Simulation summary

DFT-PBEsol run on Hf4CN3 (Cmmm) finished: volume = 11.6 A^3/atom
DFT (LDA) run on Al2B2N3As (P-6m2) finished: volume = 13.1 A^3/atom
DFT-PBEsol run on ordered Cd0.5Zn0.5Ga2O4 (F-43m), +3% uniaxial strain along [001], other dimensions held finished: energy difference ΔE with respect to the unstrained lattice = 5.540 meV/atom, uniaxial stress (tension positive) = 6.378 GPa
DFT-PBEsol run on Na2O (Pn-3m) finished: directionally averaged hole effective mass (harmonic mean) = 0.809 m0
MACE-MPA-0 (machine-learned potential) run on TiCoGe2Si2 (R3m) (remark: without LO-TO splitting) finished: highest Γ-point phonon frequency = 385 cm⁻¹
MACE-MPA-0 (machine-learned potential) run on ordered Zr0.25Hf0.75Si (Pm) finished: E − E(Cmc21 order, 40% unlike pairs) = -0.791 meV/atom
PET-OMat-S (machine-learned potential) run on ordered CoP0.5Sb0.5 (P-6m2) finished: volume = 14.5 A^3/atom
MEAM (force field) run on Mn2FeCo9 (P4/mmm) (remark: without LO-TO splitting) finished: highest Γ-point phonon frequency = 275 cm⁻¹
DFT-r2SCAN run on HfTiVN3 (I4mm) finished: length of lattice vector a = 3.048 Å, cell parameter along the c axis = 13.07 Å, ρ_calc = 8.736 g/cm^3, ⟨dNN⟩ = 2.068 Å, minimum distance from V to its nearest neighbors = 2.054 Å, distance from vanadium to the furthest atom in its first coordination sphere = 2.310 Å
DFT-PBEsol run on CSi2N4 (P21/m) finished: volume = 9.0 A^3/atom
DFT-PBEsol run on Al5BN3P3 (Cm), on the lattice of Ga5BN3P3 finished: electronic DOS in a window of about ±0.4 eV centered on the Fermi energy = 0.063 states/eV per atom
GFN1-xTB (tight binding) run on SnGeSi (Cm), +0.8% biaxial strain in the (001) plane finished: volume = 26.0 A^3/atom